Simulation summary

We ran HSE06 on the SnGeSi (010) surface in Imma (6.3-Å-thick slab passivated with hydrogen) and found that its theoretical band-gap energy is 0.92 eV.

When Ca₆SeTe₅ in C2/m is calculated with revPBE0, the theoretical band-gap energy is 3.10 eV.

We ran HSE06 on a (110) slab of CaLaCuGa (~10 Å thick, outermost Ca replaced by Sr) and found that its D(E) averaged from about 0.2 eV below to about 0.2 eV above E_F is 0.384 states/eV per atom.

When the (101) surface of scheelite SrWO4 in I41/a (4.9 Å film) is calculated with HISS, the theoretical band-gap energy is 7.17 eV.

We ran LDA on YNiAl₂ in Cmcm and found that its D(E) averaged from about 0.4 eV below to about 0.4 eV above E_F is 0.470 states/eV per atom.

We ran HSE12+SOC on As substituting for Se (next to 1 Nb and 2 Ti) in a sheet of Nb2TiSe6 (1 in 18) and found that its work function is 5.06 eV.

When a substitutional Ga impurity at the Mo site in A15 Mo₃Ir (1/24 substitution) is calculated with r2SCAN, the ΔE_sub is -0.13 eV.

When the Mg₂PdAu₆ (010) surface in C2/m (t_film = 7.9 Å) is calculated with r2SCAN+SOC (remark: doubtful), the D(E) averaged from about 0.2 eV below to about 0.2 eV above E_F is 0.335 states/eV per atom.

We ran AK13 on BaCaY₄O₈ in F4̄3m and found that its hole effective mass (harmonic mean over directions) is 1.981 m_e.

When a substitutional Cd impurity at the Tl site in PdAgTl₂Cl₆ in I4/m (1/6 substitution) is calculated with r2SCAN (remark: doubtful: the result may have an error that comes from the set-up or the analysis), the average bond length at the dopant site (12 nearest neighbors) is 3.387 Å.

We ran PBEsol on a substitutional Nb impurity at the W site in double perovskite Ca₂MnWO₆ (1/4 substitution) (remark: not the ground state) and found that its total spin moment m_s of the cell is 19 Bohr magnetons and its highest spin moment of any atom is 3.928 Bohr magnetons.

When the Zr₃FeCu (100) surface in C2/m (t_film = 7.8 Å) is calculated with HSE03, the work function is 2.81 eV.

We ran SOGGA on Ag₂CuAlTe₄ in C2 and found that its theoretical band-gap energy is 0.00 eV.

We ran HSE06+D3(BJ) on neutral antisite S on the Se sublattice (site 1 of 6) in HfSnSSe₃ in P3m1 (simulation box of 36 atoms) and found that its theoretical maximum bandgap in the neighbourhood of the Fermi energy is 0.936 eV and its theoretical E_LUMO − E_HOMO is 0.936 eV.

We ran Stillinger-Weber (force field) on Cd₄HgSe₂Te₃ in R3m and found that its softest optical mode frequency at q = 0 (negative if unstable) is 28.92 cm-1.

When Mg substituting for Sb in BiSbAs2 in R3m (1 in 7) is calculated with r2SCAN, the D(E) averaged from about 0.4 eV below to about 0.4 eV above E_F is 0.147 states/eV per atom.